DFT results

Formula & Space group & Method & Remark & Result \\
\hline
cubic RuCoMgGe & F4̄3m & r²SCAN & - & mean Bader atomic volume of magnesium 4.7 Å^3; mean Bader atomic volume of cobalt 13.7 Å^3; mean Bader atomic volume of ruthenium 19.3 Å^3; mean Bader atomic volume of germanium 14.7 Å^3 \\
hexagonal Fe₂K₃H₉ & P6₃/mmc & r²SCAN & - & magnetic moment 0.00 μ_B/atom \\
orthorhombic antimony(III) oxyfluoride (SbOF) & Pnma & r2SCAN+rVV10 & - & zz component of the Sb electric-field-gradient tensor in its principal axis system -39.7 ×10²¹ V/m²; η of the EFG at Sb 0.30; modulus of the antimony nuclear quadrupole coupling e²Qq/h 521 MHz; Sb NQR frequency ν_NQR (highest line) 154 MHz; zz component of the O electric-field-gradient tensor in its principal axis system -7.43 ×10²¹ V/m²; η of the EFG at O 0.61 \\
Ag3In2(PO4)3 & C2/c & r²SCAN & - & formation energy relative to the convex hull 0.0 meV atom⁻¹; atomization energy per atom 4.73 eV per atom; crystal density 5.64 g/cm^3 \\
KCeVS4 & P21/m & r2SCAN+rVV10 & - & magnetic moment 0.29 μ_B/atom \\
tetragonal Cr₅B₂P & I4/mcm & r²SCAN & - & magnetization 0.59 T; spin polarisation P(EF) 13 % \\
orthorhombic InAg₆Sb & Pmm2 & r²SCAN & - & formation energy 0.00 eV per atom \\
PdGaO2 & R-3m & r²SCAN & - & average volume per atom 11.3 Å³ per atom \\
monoclinic MoBiO₄Cl & C2/m & r2SCAN shifted to the HSE06 gap + spin-orbit coupling & - & static refractive index n(0) 2.13; high-frequency dielectric constant 4.52; optical constant n at 589 nm 2.21; birefringence in the long-wavelength limit 0.144; birefringence Δn at 589 nm 0.165; constringence 19 \\
Sr3Pd7B2 & R-3m & r²SCAN & - & absorption cross section per unit volume of a small sphere in water from 400 to 700 nm 21 μm²/μm³; absorption cross section per unit volume of a small sphere in water from 700 to 1350 nm 6.3 μm²/μm³ \\
triclinic AgH₂Cl₄ & P1̄ & r2SCAN+rVV10 & - & magnetic moment 0.00 μ_B/atom \\
trigonal AlPd₃Sc₂ & P3̄m1 & r²SCAN & - & wavelength of the dip in R(λ) 410 nm; reflectivity at the bottom of the spectral dip 27 % \\
Sr4SnSbO & Cmcm & r2SCAN+rVV10 & - & electronic density of states N(EF) with SO coupling 0.49 per eV per atom \\
orthorhombic In₃Mg₂Y & Cmmm & r²SCAN & - & minimum magnesium–indium bond distance d_min 3.12 angstrom; minimum yttrium–indium bond distance d_min 3.19 angstrom \\
Rh6Zn5Sb & Immm & r²SCAN & metallic, and in good metals electrons carry most of the heat & Pugh ratio (K/G) 2.28; longitudinal sound velocity vL 5.37 km s⁻¹; shear wave velocity 2.83 km s⁻¹; average elastic wave velocity vm 3.16 km s⁻¹; Debye temperature TD 392 K; theoretical minimum κL 1.1 W m-1 K-1 \\
monoclinic HfCr₂Sr₃O₉ & C2 & r2SCAN+U & - & minimum chromium–oxygen bond distance d_min 1.87 angstrom; minimum hafnium–oxygen bond distance d_min 2.03 angstrom; minimum strontium–oxygen bond distance d_min 2.68 angstrom \\